Simulation summary

PBEsol on rescaled r²SCAN geometries predicts that the F–vacancy complex in W [Im3̄m, No. 229] (nearest neighbors of F: 5 W) (remark: not checked against measurements) has an interstitial F–vacancy binding energy without zero-point correction (positive = attractive) of 4.14 eV and a zero-point-corrected vacancy binding energy E_bind of interstitial F (ZPE from r2SCAN, positive when binding is favorable) of 4.20 eV. RPBE on rescaled r²SCAN geometries gives F bound to the Si vacancy in Pd₂Si [P6̄2m, No. 189] (the lowest of the inequivalent Si sites, F next to 1 Si, host Si displaced off the lattice sites) (remark: not checked against measurements) an interstitial F–vacancy binding energy without zero-point correction (positive = attractive) of 0.62 eV and a zero-point-corrected vacancy binding energy E_bind of interstitial F (ZPE from r2SCAN, positive when binding is favorable) of 0.63 eV.